monoclinic Ir1 O5 V2 in Pm
functional: r2SCAN+U
energy of formation: -2.0 eV per atom

cubic Li1 Sc1 Sn1 in F-43m
functional: r²SCAN
energy of formation: -0.4 eV per atom

monoclinic Fe1 Mn1 Si5 in P21/m
functional: r²SCAN
energy of formation: -0.2 eV per atom

orthorhombic In3 Ni2 Rh1 in Cmmm
functional: r²SCAN
energy of formation: -0.3 eV per atom

hexagonal Ba1 Mg1 Se6 Sn2 in P-62m
functional: r²SCAN
energy of formation: -0.8 eV per atom

orthorhombic Co1 Zn1 Zr3 in Pnn2
functional: r²SCAN
energy of formation: -0.1 eV per atom

HgBF4 in R-3m
functional: rev-vdW-DF2
energy of formation: -2.4 eV per atom

Ba2O(O2) in C2/m
functional: r²SCAN
energy of formation: -2.3 eV per atom

cubic Be11 Cu2 Mn3 in Pm-3m
functional: r²SCAN
energy of formation: 0.0 eV per atom

hexagonal Hf2 N4 Ti1 in P63/mmc
functional: r²SCAN
energy of formation: -1.8 eV per atom

triclinic Bi2 Fe1 O5 in P1
functional: r2SCAN+U+rVV10
energy of formation: -1.4 eV per atom

monoclinic Mn1 O6 Si2 Sr1 in C2/c
functional: r2SCAN+U
energy of formation: -3.0 eV per atom

orthorhombic Au3 S3 Y1 in Fddd
functional: r2SCAN+rVV10
energy of formation: -0.8 eV per atom

NaFe4In2SbO12 in Pmma
functional: r2SCANh
energy of formation: -1.8 eV per atom

monoclinic P2 Se12 Sr4 Y2 in P21
functional: r²SCAN
energy of formation: -1.5 eV per atom

triclinic F6 Sb1 Sc1 in P1
functional: r2SCAN+rVV10
energy of formation: -3.3 eV per atom